Simulation summary

HSE06 run on Cu₂LaSi (#166), on the lattice of LaNi2Si finished: calculated band gap Eg = 0.00 eV
sX-LDA run on orthorhombic Sb2Se3 (Pnma), -1% biaxial strain in the (010) plane finished: calculated band gap Eg = 1.12 eV [experimental value: unstrained Sb2Se3 (orthorhombic, Pnma): band gap = 1.2 eV (0 K, approximate)]
r2SCAN+rVV10 run on Al₄SiSr₂Zn₃ (#115) finished: calculated band gap Eg = 0.00 eV
MGGAC run on rhombohedral BaBiO₃ finished: calculated band gap Eg = 0.82 eV